Simulation summary

formula, system, functional, remark, result
dissociation of adsorbed Si3H8 into adsorbed SiH3SiH2SiH2 and H on the Co/Si-terminated CoSi(100) surface, -, rev-vdW-DF2, this method missed its lab check; it probably has a faster way to split; no saddle was found on the path, E_max(proposed path) − E(gas-phase reactant) -3.25 eV
reaction Br2* → 2 Br* on Si-terminated hexagonal MoSi2(10-11), -, rev-vdW-DF2, "this method missed its lab check; no saddle, as the path falls straight to the products; a reactant or product has no intact minimum", E_max(proposed path) − E(gas-phase reactant) -0.96 eV
decomposition of surface-bound MoO2Cl2 to surface-bound MoO2Cl and Cl on Mo(110) with 10.7 coadsorbed O atoms per nm², 1.12 nm² cell, r2SCAN+rVV10//rev-vdW-DF2, "the same calculation in rev-vdW-DF2 missed its lab check on clean surfaces' barriers; the layer has a lower arrangement that the search missed; the barrier may be far too high, as the path may not begin at the reactant's lowest pose; the layer rearranges into a higher form than its reference, and a lower one may exist; no saddle was found on the path", "E_max(proposed path) − E(gas-phase reactant) -2.36 eV; E_max(covered) − E_max(clean) along the proposed path, each referenced to the gas 2.69 eV"
reaction Al(dmap)I2* → Al(dmap)I* + I* on Al/Ni-terminated NiAl(110), dmap: 1-dimethylamino-2-propoxide, RPBE//rev-vdW-DF2, "the barrier may be far too high, as the path may not begin at the reactant's lowest pose; the path may not begin at the reactant's pose; no saddle was found on the path", E_max(proposed path) − E(gas-phase reactant) 0.34 eV
reaction Al(acac)(CH3)2* → Al(acac)(CH3)* + CH3* on Co(0001), acac: acetylacetonate, RPBE//rev-vdW-DF2, "no saddle, as the path falls straight to the products", E_max(proposed path) − E(gas-phase reactant) 1.44 eV
the reaction Al(CH3)Cl2* → AlCl2* + CH3* on Ru(0001), -, optB88-vdW//rev-vdW-DF2, "the same calculation in rev-vdW-DF2 missed its lab check; no saddle, as the path falls straight to the products", E_max(proposed path) − E(gas-phase reactant) -2.08 eV
surface reaction WO2Br2_ads → WOBr2_ads + O_ads on single-crystal W(110), -, optB88-vdW//rev-vdW-DF2, "the same calculation in rev-vdW-DF2 missed its lab check; the barrier may be far too high, as the path may not begin at the reactant's lowest pose; no saddle, as the path falls straight to the products; further bonds break past the saddle", E_max(proposed path) − E(gas-phase reactant) -4.17 eV
the reaction SiH2F2* → SiHF2* + H* on Rh(211), -, rev-vdW-DF2, "this method missed its lab check; it probably has a faster way to split; no saddle, as the path falls straight to the products; a reactant or product has no intact minimum; further bonds break past the saddle", E_max(proposed path) − E(gas-phase reactant) -2.44 eV
Zn(C2H5)2* → Zn(C2H5)* + C2H5* on Cu(111), -, rev-vdW-DF2, "this method missed its lab check; it probably has a faster way to split; no saddle, as the path falls straight to the products; a reactant or product has no intact minimum", E_max(proposed path) − E(gas-phase reactant) -0.81 eV
"TiSi(210) surface reaction SiBrI3* → SiI3* + Br* (Si-terminated slab, cell edges b < c < a)", -, r2SCAN+rVV10//rev-vdW-DF2, the same calculation in rev-vdW-DF2 missed its lab check; it probably has a faster way to split; no saddle was found on the path, E_max(proposed path) − E(gas-phase reactant) -1.99 eV
surface reaction SiH3F_ads → SiH2F_ads + H_ads on single-crystal Ir(111), -, r2SCAN+rVV10//rev-vdW-DF2, "the same calculation in rev-vdW-DF2 missed its lab check; it probably has a faster way to split; no saddle, as the path falls straight to the products; a reactant or product has no intact minimum; further bonds break past the saddle", E_max(proposed path) − E(gas-phase reactant) -3.07 eV
Br2* → 2 Br* on Si-terminated tetragonal WSi2(112), -, optB88-vdW//rev-vdW-DF2, "the same calculation in rev-vdW-DF2 missed its lab check; no saddle, as the path falls straight to the products; a reactant or product has no intact minimum", E_max(proposed path) − E(gas-phase reactant) -2.56 eV